Calculated properties

## ordered Si0.5Ge0.5 (space group P1), Al-for-Si substitution (site 6 of 6), substituted fraction x = 1/24
PET-OMat-S (machine-learned potential) results
ΔE_sub: 0.32 eV

## Ta2Nb2C3 (space group R3m), V substituting for Ta (3-fold site), 1 in 8
SevenNet-l3i5 (machine-learned potential) results
ΔE_sub: 0.31 eV

## ordered Ge0.75Si0.25O2 (space group C2), In-for-Ge substitution (site 2 of 2), substituted fraction x = 1/6
GGA-PBE results
remark: doubtful: it includes the strain energy of another functional's geometry
ΔE_sub: 2.97 eV

## ordered RuGe0.25Si0.75 (space group R3), Mn-for-Ru substitution (next to 1 Ge, 6 Ru and 6 Si), substituted fraction x = 1/16
PET-OMat-S+D3(BJ) (machine-learned potential) results
ΔE_sub: 0.43 eV

## Pa3Sb4 (space group I-43d), Hf-for-Pa substitution, substituted fraction x = 1/12
PET-OMat-S (machine-learned potential) results
ΔE_sub: 0.54 eV

## tungsten(IV) sulfide, Mo-for-W substitution in a sheet, substituted fraction x = 1/12
GGA-PBE results
ΔE_sub: -0.20 eV

## ordered In0.75Ga0.25As (space group P-43m), Pb-for-Ga substitution, substituted fraction x = 1/4
LAK results
remark: doubtful: it includes the strain energy of another functional's geometry
ΔE_sub: 1.33 eV

## SnCdS3 (space group R32), Sb-for-Sn substitution, substituted fraction x = 1/6
GGA-PBEsol results
ΔE_sub: 0.89 eV